First-principles data

DFT (PBEsol) run on LiN3 (space group R-3m) finished: min. optical phonon freq. at Γ (imag. as negative) = 110.9 1/cm, ⟨ε_∞⟩ = 2.817, polarization-averaged long-wavelength refractive index = 1.678, refractive index difference n_e − n_o = 0.563
DFT (PBEsol) run on Ti6AlIn2N3 (space group #12) finished: compression modulus = 153 GPa
DFT (PBEsol) run on L21 LuCu2In finished: E_f = -0.32 eV per atom
hybrid DFT (HSE06) run on Zn2Cd4SeTe5 (space group P3m1), +3% biaxial strain in the (0001) plane finished: (0001) out-of-plane strain = -2.034 %